Computed values

Q: What does PBEsol give for fcc tin?
A: The density of states within about 0.2 eV of the Fermi level is 0.528 states/eV per atom and the mean Fermi velocity is 15.11 10⁵ m/s.

Task: estimate the WC result for bcc Fe (Im-3m).
Answer: density of states within about 0.2 eV of the Fermi level 0.968 states/eV per atom, mean Fermi velocity 4.039 10⁵ m/s, spin polarisation near the Fermi level 46.51 % and largest spin moment on one atom 2.180 μB
When it is measured, the ordered moment is 2.2 μB (for Fe, polarized neutron diffraction).

Task: estimate the WC result for a (110) slab of Al$_2$CuIr (around 8 Å in thickness).
Answer: density of states within about 0.2 eV of the Fermi level 0.423 states/eV per atom

Q: What does PBEsol give for CZn$_2$ (P4$_2$/mnm)?
A: The density of states within about 0.2 eV of the Fermi level is 0.100 states/eV per atom.